First-principles data

| Compound | Space group | Method | Formation energy per atom [eV atom⁻¹] |
|---|---|---|---|
| TiGe2 | I4/mmm | RPA@r2SCAN | -0.2 |
| monoclinic HfAg2Cl2Br4 | C2/m | SevenNet-l3i5 (machine-learned potential) | -1.1 |